Computed values

Li2MgGeS4 in I-4, #82 was studied in BLYP, where its formation energy from the elements equals -1.2 eV atom⁻¹.
Within r²SCAN, rutile RuO2 is found to have a compression modulus of 284 GPa. Measurements on it find a bulk modulus of 270 GPa (rutile, K' assumed 4).
Within PBEsol, Cr2Al9 in P2_1/c, #14 is found to have a total magnetic moment per atom of 0.1 μB/atom.
Li2CuAsS4 in I-42m, #121 was studied in r²SCAN, where its atomic volume equals 19 A^3/atom.